Simulation summary

Task: estimate the r2SCAN+D3(BJ) result for H2TeO4 [P212121] (-2.25% biaxial strain in the (001) plane).
Answer: lattice constant a 4.541 Å, lattice constant b 7.518 Å, lattice constant c 8.781 Å, density 4.289 g/cm³, mean distance to the nearest neighbour 1.320 Å and shortest distance from H to its first shell of neighbours 0.985 Å

Q: What does PET-OMAD-S+D3(BJ) (machine-learned potential) give for trigonal BiSb5Te6 [P3m1, No. 156]?
A: The volume is 29.7 Å³ per atom.